Rh4Ni3PtGe4 (space group P-43m, no. 215) | r²SCAN | S-wave velocity of the polycrystalline material: 2.408 km/s | θ_D from the mean sound velocity: 329.0 K
ordered Hf2Mo0.5W0.5Si2 (space group P4/m, no. 83) | PET-OMat-S (machine-learned potential) | S-wave velocity of the polycrystalline material: 3.265 km/s | θ_D from the mean sound velocity: 420.8 K
Nb2WGe6 (space group C222) | HSE06 | S-wave velocity of the polycrystalline material: 3.708 km/s | θ_D from the mean sound velocity: 487.6 K
Mg4ZnSSe4 (space group P1) | PET-MAD-S 1.6 (machine-learned potential) | S-wave velocity of the polycrystalline material: 2.428 km/s | θ_D from the mean sound velocity: 277.8 K